DFT results

an orthorhombic Mg2SiO4 (101)/cubic ZnSe (100) stack was studied in r²SCAN+rVV10, where its interfacial work of separation equals 1.28 J/m^2, its shortest nearest-neighbor distance across the interface equals 1.88 angstrom and its interface dipole Δ equals -1.43 eV.

Within r²SCAN+rVV10, a B2 HoMg (110)/cubic CoSi (110) stack is found to have an interfacial work of separation of 3.09 J/m^2, a shortest nearest-neighbor distance across the interface of 2.61 angstrom and a work function of HoMg minus that of CoSi of -1.33 eV.

Within r²SCAN+rVV10, an orthorhombic Ir3Si4 (100)/monoclinic Ta2O5 (100) stack (remark: this method failed a lab check: work of separation) is found to have an interfacial work of separation of 1.52 J/m^2.

MoB on Si(001) was studied in r²SCAN, where its γ_int equals 1.71 J/m^2.

C2/m CuAl(001) on F-43m ErAuSn(110) was studied in r²SCAN+rVV10 (remark: this method failed a lab check: work of separation), where its interfacial work of separation equals 2.33 J/m^2.

Within r²SCAN+rVV10, a ferroelectric orthorhombic ZrO2 (100)/chalcopyrite CuBS2 (101) stack is found to have an interfacial work of separation of 0.85 J/m^2, a shortest nearest-neighbor distance across the interface of 1.89 angstrom and an interface dipole Δ of -0.18 eV.

Within r²SCAN+rVV10 with HSE06 band edges, an orthorhombic RuGa2 (111)/zircon-type CaCrO4 (101) junction is found to have a valence-band edge of RuGa2 above that of CaCrO4 of 3.60 eV and a conduction-band edge of RuGa2 above that of CaCrO4 of 0.63 eV.

the YRh5–InP (110) interface was studied in r²SCAN, where its γ_int equals -1.14 J/m^2.

amorphous Al0.5Zr0.5O1.27N0.32 on monolayer MoTe2 was studied in r²SCAN with hybrid band edges (remark: a learned potential made the glass; this method failed its lab check), where its conduction-band edge of Al0.5Zr0.5O1.27N0.32 above that of MoTe2 equals 1.248 eV and its valence-band edge of MoTe2 above that of Al0.5Zr0.5O1.27N0.32 equals 2.30 eV.

Within r²SCAN+rVV10, a wurtzite-derived Zn2PN3 (100)/trigonal MgI2 (0001) stack is found to have an interfacial work of separation of 0.37 J/m^2, a shortest nearest-neighbor distance across the interface of 2.98 angstrom and an interface dipole Δ of 0.74 eV.

Within r²SCAN with hybrid band edges, amorphous Dy0.8Al0.2O1.09N0.27 on InGaAs2 (remark: a learned potential made the glass; this method failed its lab check; 4f levels left out) is found to have a conduction-band edge of Dy0.8Al0.2O1.09N0.27 above that of InGaAs2 of 2.223 eV and a valence-band edge of InGaAs2 above that of Dy0.8Al0.2O1.09N0.27 of 1.313 eV.

Within r²SCAN, the VGe2–4H-SiC (000-1) interface is found to have a γ_int of 2.10 J/m^2.